First-principles data

| compound | symmetry | case | theory | Poisson's ratio (Hill average) | longitudinal speed of sound in a polycrystal [km/s] | transverse speed of sound in a polycrystal [km/s] | elastic Debye temperature [K] |
|---|---|---|---|---|---|---|---|
| rock-salt BaTe | Fm-3m | at 3 GPa | PBEsol | 0.305 | 3.559 | 1.884 | 185.2 |